Calculated properties

| crystal | system | method | remark | nuclear quadrupole coupling constant C_Q of ⁷¹Ga [MHz] | asymmetry parameter η of the electric field gradient tensor |
|---|---|---|---|---|---|
| InGaZnO₄ (amorphous, quench rate = 270 K/ps) | Ga atom (bonded to 4 O; 3.75 Å from the defect) at an O vacancy (charge +2; the missing O was bonded to 1 In, 1 Ga and 1 Zn; nearest metals Zn at 1.7 Å, In at 2.1 Å, Ga at 2.9 Å, Zn at 3.2 Å and Zn at 3.5 Å) | r²SCAN | such values missed their lab check; a learned potential made the glass; includes a lasting rearrangement of the glass | 12.1 | 0.69 |